{"compound": "RuO(OH)", "space_group": "Pmn21", "system": "double counting: following, bands: r2scan, kelvin: 600", "method": "r2SCAN+DMFT at 600 K, paramagnetic, with an assumed rate for phonons", "DMFT resistivity at 600 K [uOhm cm]": 260}
{"compound": "Co-Al compound Co2Al9", "space_group": "P21/c, monoclinic", "system": "(1 1 -1) surface plane, spin polarization neglected", "method": "r2SCAN", "surface energy γ [J/m^2]": 1.48}
{"compound": "Na5Mn2GaF12", "space_group": "P-1", "method": "r2SCAN+U", "cell volume per atom [A^3/atom]": 12.4}
{"compound": "Ga-Sn-Bi compound Ga2SnBi2", "space_group": "I4/mmm, tetragonal", "method": "r2SCAN+rVV10", "cell volume per atom [A^3/atom]": 25.8}
{"compound": "NiCuAl3", "space_group": "P-3m1", "method": "r2SCAN", "E_form [eV/atom]": -0.46}
{"compound": "Li-Mg-Bi compound LiMgBi", "space_group": "F-43m, cubic", "method": "a learned potential, harmonic, on a structure that the potential relaxed and DFT didn't", "MLIP-predicted lowest ω_opt(Γ) (< 0 if imaginary) [1/cm]": 201, "ω_max(Γ) (MLIP, no LO-TO splitting) [1/cm]": 257, "minimum phonon frequency over cell-doubling q-points with a machine-learned interatomic potential (negative values denote imaginary frequencies) [1/cm]": 43, "largest imaginary phonon frequency from a machine-learning potential (given as negative, 0 if none) [1/cm]": 0, "phonon ω_max (MLIP) [1/cm]": 335, "average vibrational frequency calculated with a machine-learned force field [1/cm]": 179}
{"compound": "Mg31ZnO32 (magnesium zinc oxide)", "space_group": "Pm-3m, cubic", "system": "temperature: 300", "method": "Boltzmann equation in r2SCAN", "⟨Γ/ω⟩ (phonon BTE, r2SCAN, 300 K) [%]": 0.81}
{"compound": "Li4Ag3Sb2", "space_group": "P3m1", "method": "r2SCAN", "E_form [eV/atom]": -0.43}
{"compound": "MoO2", "space_group": "I41/a", "method": "r2SCAN", "rigidity modulus [GPa]": 131, "Young modulus [GPa]": 341}
{"compound": "Ge2Mo2N5", "space_group": "R3m, rhombohedral", "method": "r2SCAN", "magnetic moment [μB/atom]": 0.00}
{"compound": "TlIn3S3 (thallium indium sulfide)", "space_group": "Pnnm, orthorhombic", "method": "r2SCAN+rVV10", "cell volume per atom [A^3/atom]": 25.6}
{"compound": "(0 1 0) Cs2WOF6 surface", "space_group": "Cc, monoclinic", "method": "r2SCAN", "surface energy γ [J/m^2]": 0.26}
{"compound": "Mg3Mn5O4(BO3)4", "space_group": "P1, triclinic", "method": "r2SCAN+U", "calculated density [g cm⁻³]": 3.88, "energy relative to the most stable decomposition products [meV atom⁻¹]": -7}
{"compound": "BaAg4Zn", "space_group": "P-6m2", "system": "(20-21) surface", "method": "r2SCAN", "surface energy γ [J/m^2]": 0.75}
{"compound": "Ti6NbN7 (titanium niobium nitride)", "space_group": "R-3, rhombohedral", "system": "spin polarization neglected", "method": "r2SCAN", "calculated density [g cm⁻³]": 5.87, "cohesive energy [eV/atom]": 6.68, "DOS(EF) [per eV per atom]": 0.394}
{"compound": "In2GaAsSe3", "space_group": "P3m1, trigonal", "method": "HSE06+D3", "magnetic moment [μB/atom]": 0.00}
{"compound": "LuCuZnAs2 (lutetium copper zinc arsenide)", "space_group": "P2/m, monoclinic", "method": "HSE06", "theoretical minimum direct energy gap [eV]": 0.48}
{"compound": "Mg2ZnO3 (magnesium zinc oxide)", "space_group": "Immm, orthorhombic", "system": "temperature: 300", "method": "Boltzmann equation in r2SCAN", "avg. lattice thermal conductivity (LTC) at 300 K with the r2SCAN meta-GGA [W/(m·K)]": 17.1, "lowest principal lattice thermal conductivity at 300 K from the phonon Boltzmann equation with r2SCAN force constants [W/(m·K)]": 15.50, "⟨Γ/ω⟩ (phonon BTE, r2SCAN, 300 K) [%]": 1.89, "r2SCAN BTE coherent share of κ_lat at 300 K [%]": 3.11}
{"compound": "Mo3N4H", "space_group": "P3m1, trigonal", "method": "PBEsol", "cell volume per atom [A^3/atom]": 9.4}
{"compound": "Gd2Ge2O7", "space_group": "Fd-3m, cubic", "system": "temperature: 300, mass of: Gd, mass: 45.0", "method": "Boltzmann equation in r2SCAN, with Gd's mass set to 45", "average frequency-normalised phonon broadening at 300 K from Boltzmann transport in r2SCAN with a modified mass for one element [%]": 2.41, "wave-like tunneling fraction of the lattice thermal conductivity at 300 K from the Boltzmann transport equation in r2SCAN with the mass of one element altered [%]": 9.60, "four-phonon scattering fraction for heat-carrying modes at 300 K from the Boltzmann transport equation with r2SCAN and an altered atomic mass for one element [%]": 4.2, "phonon mean free path at 50% cumulative lattice thermal conductivity at 300 K (BTE, r2SCAN, one element's mass changed) [nm]": 42.1}
{"compound": "Sn7Sb2Te2", "space_group": "R-3m", "method": "PBEsol", "rigidity modulus [GPa]": 26, "Young modulus [GPa]": 66}
{"compound": "Co2PdTe4 (cobalt palladium telluride)", "space_group": "Fd-3m, cubic", "method": "the Boltzmann equation for a metal (on r2SCAN's electron-phonon coupling, with PBEsol's spin-orbit correction)", "electron MFP at 300 K (r²SCAN, incl. SOC correction if any) [nm]": 7.5, "phonon contribution to the electrical resistivity at 300 K at the r2SCAN level, with any spin-orbit coupling (SOC) correction included [uOhm cm]": 64.29, "line resistivity at 8 nm linewidth and 300 K (square cross-section, r2SCAN with any spin-orbit coupling correction) [uOhm cm]": 108.2, "Drude relaxation time at 300 K [fs]": 13.6, "resistivity anisotropy ρ_max/ρ_min (r2SCAN, with any spin-orbit correction)": 1.00, "lowest principal value of ρe-ph at 300 K from r2SCAN with any correction for spin-orbit interaction [uOhm cm]": 64.29}
{"compound": "Cs2KGaOS2", "space_group": "P21/c, monoclinic", "method": "r2SCAN", "theoretical bandgap energy [eV]": 3.30}
{"compound": "CsAlTe2 (cesium aluminum telluride)", "space_group": "I-42d, tetragonal", "method": "r2SCAN+rVV10", "calculated density [g cm⁻³]": 4.44, "cohesive energy [eV/atom]": 3.33}
{"compound": "PbTiO3 (lead titanium oxide)", "space_group": "Cmc21, orthorhombic", "system": "temperature: 300", "observed": "PbTiO3 (P4mm): thermal conductivity 2 W/(m K) (single crystal)", "method": "Boltzmann equation in PET-MAD, on a structure that the potential relaxed and DFT didn't", "isotropic average of the lattice thermal conductivity κl at 300 K from MLP-based BTE calculations [W/(m·K)]": 3.97, "κL along the highest-κL direction (BTE, MLIP, 300 K) [W/(m·K)]": 7.16, "smallest eigenvalue of κ_lat (ML potential, phonon BTE, T = 300 K) [W/(m·K)]": 2.03, "max/min LTC anisotropy at 300 K (MLIP-BTE)": 3.53, "mean phonon thermal conductivity κph at 300 K for isotopically pure material (Boltzmann transport, machine-learned force field) [W/(m·K)]": 3.99, "average phonon linewidth as a percentage of frequency at 300 K from a BTE calculation with a machine learning potential (MLP) [%]": 3.18}
{"compound": "Li16BeCl18", "space_group": "C222", "method": "r2SCAN", "calculated density [g cm⁻³]": 1.75, "energy relative to the most stable decomposition products [meV atom⁻¹]": 8, "cohesive energy [eV/atom]": 3.53}
{"compound": "YScO2S", "space_group": "P3m1", "system": "(0001) surface", "method": "r2SCAN", "surface energy γ [J/m^2]": 1.11}
{"compound": "NdPdSn", "space_group": "P-62m", "method": "r2SCAN", "E_form [eV/atom]": -0.97}
{"compound": "Ba10Mg2Al2OsTa2W3O30", "space_group": "Immm, orthorhombic", "method": "r2SCAN+U", "theoretical minimum direct energy gap [eV]": 0.63}
{"compound": "MnTiGeO5", "space_group": "Pnma", "method": "r2SCAN+U", "rigidity modulus [GPa]": 50, "Young modulus [GPa]": 133}
{"compound": "Cu2ZnTiTe4 (copper zinc titanium telluride)", "space_group": "I-42m, tetragonal", "method": "HSE06+D3", "cell volume per atom [A^3/atom]": 26.4}
{"compound": "LiGe2Br5", "space_group": "C2/m, monoclinic", "method": "a fit to the RPA's screening (on r2SCAN's bands)", "range-separation parameter [Å⁻¹]": 1.15}